Calculated properties

AgTeS2 (Pmn21) was studied in r²SCAN+SOC (remark: doubtful: it includes the strain energy of another functional's geometry), where its ΔEf equals -0.03 eV/atom.
Within GW (G₀W₀@HSE06), YSc4AlN6 (P3m1) is found to have a calculated smallest valence-to-conduction band gap at the same k-point of 2.311 eV.
Within PBEsol, Sr6IrO (P-31m) (remark: without LO-TO splitting) is found to have an ω_max(Γ) of 213 cm⁻¹.
LiOsF6 (R-3) was studied in HSE06, where its net magnetic moment μ equals 0.38 μB/atom.